Computed values

Q: What does MEAM (force field) give for iron palladium (R3̄m) (remark: without LO-TO splitting)?
A: The highest phonon wavenumber at q = 0 (without LO–TO splitting) is 172 cm⁻¹.